Computed values

| crystal | symmetry | case | theory | remark | result |
|---|---|---|---|---|---|
| amorphous indium-gallium oxide (2:1 In:Ga) | - | O atom (bonded to 1 In and 2 Ga; 3.28 Å from the defect) at an O vacancy holding two H (charge +2; as one H on metal and a hydroxyl; the missing O was bonded to 3 In and 1 Ga; nearest metals In at 2.1 Å, Ga at 2.1 Å, In at 2.4 Å, In at 2.6 Å and In at 3.3 Å) | r2SCAN | not checked against measurements; a learned potential made the glass; without the cell's charged background, about 0.2 eV higher per unit of positive charge; with the core hole its sign may differ | O 1s binding energy shift in the initial-state approximation, relative to the O mean in the pristine film 0.00 eV; O 1s BE shift (initial state only, same atom, defective minus pristine) 0.11 eV |
| clean (100) surface of silicon with p(2×2) ordering of buckled dimers | - | surface Si atom (bonded to 3 Si, and to Si of the adsorbate; 0.4 Å below the adsorbate-free surface's top heavy atom; one of 2 alike) beside reacted SiCl2 (split into ClSi (on Si) and Cl (on Si)), coverage 0.85 per nm² | r2SCAN on r2SCAN+rVV10 geometries | other products may be lower | initial-state Bader charge of Si (no core hole) -0.04 e; Bader atomic charge q(Si) in the core-hole final state, hole charge counted -1.08 e |
| gas-phase ion-pair formation e⁻ + Ti(C5Me5)(OMe) → Ti(OMe)⁺ + C5Me5⁻ + e⁻ | - | - | ωB97M-V//ωB97X-D3(BJ) | not checked against measurements | reaction threshold energy from thermochemistry at 0 K 9.10 eV |
| isolated slab with 8 metal-atom layers built from bulk P42/nmc ZrO₂ in the (112) orientation | - | indexed on a 3.6 × 3.6 × 5.2 Å cell, with 1 HCl taken up on each face per 37 Å² cell | r2SCAN+rVV10 | not checked against measurements | parent bulk phase energy with the monoclinic (P21/c) bulk set to zero 60.9 meV per cation |
| Ag_W defect in a free-standing 2H-WSe₂ monolayer | - | - | r2SCAN+rVV10 | - | equilibrium charge state at midgap 0.00 e |
| gas-phase ionizing electron–AlCl₂(NSi₂H₆) collision yielding AlCl₂ + NSi₂H₆⁺ + 2e (fragment ion rearranged) | - | - | ωB97M-V//ωB97X-D3(BJ) | not checked against measurements | reaction threshold energy from thermochemistry at 0 K 10.58 eV |
| gas-phase reaction CH3CH2OH + Si(OH)3(Si(OH)3) → SiH(OH)3 + Si(OH)3(OCH2CH3) | - | second reactant: a molecular model of an oxygen vacancy, which is an Si-Si bond; surface modeled: silica | PW6B95-D3(BJ)//ωB97X-D3(BJ) | not checked against measurements | molar reaction enthalpy ΔrH at T = 298 K -136.3 kJ/mol |
| amorphous gallium zinc oxide (Ga:Zn = 1:1) with self-trapped holes forming a peroxide defect of charge +2 | - | on atoms within a few Å of an O site at the top of the valence band, originally bonded to Zn at 1.86 Å, Ga at 1.97 Å, Zn at 2.01 Å, Zn at 2.01 Å, Fermi level at the conduction band minimum, against the perfect film | DD-PBE0 | a learned potential made the glass; not checked against measurements, and a related check on crystals missed; one site in one model | defect formation energy E^f[X^q] for q = +2 4.65 eV |
| breaking of the Ge-Si bond in a cluster model of SiGe, GeH(SiH₃)(OH)-SiH₃, on reaction with HF₂⁻ in the aqueous phase | - | 3 further explicit waters, etchant at 1 mol/L, direct path with no adduct | r2SCAN-D4/SMD//B3LYP-D4 | this method missed its lab check; ωB97M-V's barriers for Ge and SiGe are far above those from measured etch rates | Gibbs energy of activation at 25 °C taken as the largest increase from the reactants or any preceding minimum 134.3 kJ/mol; log10 of the per-bond transition state theory rate in s⁻¹ at 25 °C in 1 M etchant -10.7 |
| [As(C₆H₄O₂)(OH)₄]- in aqueous media | - | octahedral, singlet, ligand bound by 2 phenolic O; ligand, in any protonation state: catecholate | ωB97M-V/SMD//B3LYP-D4 with no outer waters | - | lowest Wiberg bond order from As to the ligand's phenolic O 0.52; highest Wiberg bond order from As to the ligand's phenolic O 0.53; lowest Wiberg index between arsenic and a hydroxo ligand 0.62; maximum As–OH Wiberg bond index 0.65 |
| HfZrO4 | Pc | Fe on Hf's site, an ordered alloy, in its lowest form at each charge | DD-r2SCAN | the supercell may bias an open shell's anisotropy; not checked against measurements | lowest principal value of the force dipole tensor at defect charge q = -1, Fermi level at the top of the valence band (positive when it dilates the crystal) -3.0 eV; intermediate principal value of the elastic dipole tensor (positive = expansive) for charge state -1, Fermi level at the VBM -2.3 eV; P_max(q = -1, EF = E_VBM), largest eigenvalue of the elastic dipole tensor (positive = expansion) 1.9 eV |
| Cl atom adsorbed on Rh(211) at a Si precoverage of 23.4 nm⁻² | - | 1.07 nm² cell | rev-vdW-DF2 | this method missed its lab check on clean surfaces; the surface itself rearranges; the layer rearranges into a lower form than its reference; an adsorbed state may be short-lived; the layer has a lower arrangement that the search missed | adsorption energy E_ads (negative = bound) -3.35 eV; adsorption energy relative to that on the clean surface (positive = destabilized) 0.53 eV |
| CpH adsorbed on Al/Ni-terminated NiAl(110) precovered with 6.4 Al(CH3) per nm² | - | 0.94 nm² cell | optB88-vdW//rev-vdW-DF2 | the same calculation in rev-vdW-DF2 missed its lab check on clean surfaces; it binds differently on the clean surface | adsorption energy relative to that on the clean surface (positive = destabilized) 0.16 eV |
| CH₃C(C)C(C)CH₃(ads) → CH₃C(C)C(C)CH₂(ads) + H(ads) on the Ru(0001) surface | - | - | optB88-vdW//rev-vdW-DF2 | the same calculation in rev-vdW-DF2 missed its lab check | forward barrier Ea,fwd, referenced to the adsorbed reactant 0.88 eV |
| α-Al₂O₃ | R3̄c, #167 | pair made of a N substitutional on O and a C substitutional on O, charge +1, spin 1, about C1 symmetry, nucleus: Al with 5 O at 1.86 to 1.99 Å and 1 C at 2.02 Å, 2.02 Å from the atom with the most spin | HSE06 | the ground state is unsure; the isotropic part lacks core polarization | ²⁷Al isotropic hyperfine coupling constant 63.7 MHz; b(²⁷Al) = (A∥ − A_iso)/2 7.25 MHz |
| InGaZnO₄ (amorphous, low density, 5.53 g/cm³) | - | O atom (bonded to 1 In and 2 Ga; 2.41 Å from the defect) at an O vacancy (charge +2; the missing O was bonded to 1 In, 2 Ga and 1 Zn; nearest metals In at 2.4 Å, Ga at 2.5 Å, Zn at 2.5 Å, Ga at 2.7 Å and Ga at 3.3 Å) | r2SCAN | not checked against measurements; a learned potential made the glass; without the cell's charged background, about 0.2 eV higher per unit of positive charge; with the core hole its sign may differ | O 1s binding energy shift in the initial-state approximation, relative to the O mean in the pristine film 0.86 eV; O 1s BE shift (initial state only, same atom, defective minus pristine) 0.61 eV |
| gaseous TaCl4(dmp) | - | dmp: 3-dimethylaminopropyl | PBE0-D3(BJ) | - | shortest centre–ligand Ta–Cl bond length 2.276 Å; longest Ta-Cl bond length, centre to ligand 2.346 Å; interatomic distance between the central tantalum atom and the carbon atom of the ligand 2.183 Å; interatomic distance between the central tantalum atom and the nitrogen atom of the ligand 2.468 Å; q(Ta) of the central atom, IAO 1.38 e; QTAIM atomic charge q(Ta) at the central atom 2.58 e |
| one Zn atom on free-standing monolayer h-BN with a divacancy | - | where it lands | r2SCAN+rVV10 | this method missed its lab check | vertical distance from the sheet midplane 0.05 Å |
| interstitial O in amorphous In-Ga-Zn oxide (In:Ga:Zn = 10:1:1) | - | at a site where it rests at charge 0 as a peroxide ion, with O bonded to In at 2.13 Å, In at 2.20 Å, and O bonded to In at 2.14 Å, In at 2.29 Å, In at 2.47 Å | HSE06 (relaxed in HSE06) | a learned potential made the glass; not checked against measurements, and a related check on crystals missed; one site in one model | (0/1-) CTL below the CBM 0.72 eV; (1-/2-) CTL below the CBM 0.84 eV; (0/2-) CTL above the VBM 1.39 eV; (0/1-) CTL above the VBM 1.46 eV; (1-/2-) CTL above the VBM 1.33 eV |
| reaction SiOC(CH3)(CHC(CH3)(O))* → acac* + Si* on Ru/Si-terminated CsCl-type RuSi(110) | - | acac: acetylacetonate | rev-vdW-DF2 | - | d(O–Si) at the transition state for the bond being cleaved 2.32 Å; absolute value of the transition-state imaginary frequency, frozen slab 41 cm⁻¹; net atomic Bader charges summed over the adsorbate in the transition state -0.59 e; ΔE_ZPE‡ for the forward reaction -0.06 eV |
| monoclinic (P21/c) HfO2 with Be on 9.38% of the cation sites and compensating vacancies on 4.69% of the O sites | - | stress-free, one quasi-random Hf29Be3O61 cell | r2SCAN+rVV10 | not checked against measurements | bulk modulus (Voigt–Reuss–Hill average) 183 GPa; modulus of rigidity (Hill average) 89 GPa |
| CoSi (cobalt silicide) | P2₁3, #198 | silicon atoms randomly occupying cobalt lattice sites, 12.0 per 100 lattice sites, or 24% of the Co sites | PBEsol | the lattice partly rebuilt itself on relaxing; a cell changed shape, which a film might not allow; not fully relaxed | D_calc 5.54 g/cm^3; volumetric strain with respect to the ideal crystal with an equal number of sites (error bar of at least 0.5 percentage points) 13.2 % |
| amorphous In-Ga-Zn oxide (In:Ga:Zn = 3:1:1) | - | O atom (bonded to 2 In and 2 Zn; 3.27 Å from the defect) at an O vacancy holding one H (charge -1; as H on metal; the missing O was bonded to 2 In and 1 Zn; nearest metals In at 1.6 Å, In at 2.1 Å, In at 2.2 Å, Zn at 2.6 Å and Zn at 3.1 Å) | r2SCAN | such values missed their lab check; a learned potential made the glass; it may ionize in a larger cell; metals trap two of the electrons, and in HSE06 such forms are almost never as stable as charge +1 | oxygen-17 quadrupolar coupling C_Q -2.60 MHz; asymmetry parameter η of the electric field gradient tensor 0.82 |
| zincblende SiGe | - | Ge vacancy, an ordered alloy, charge -3, spin 1/2, about C2v symmetry, nucleus: Si with 4 Ge at 2.40 to 2.43 Å, 4.32 Å from the atom with the most spin, mean of 4 alike | r2SCAN on HSE06 geometries | a lower, rearranged state exists; the state is in doubt | Voronoi atomic spin population ρ 0.017 electrons |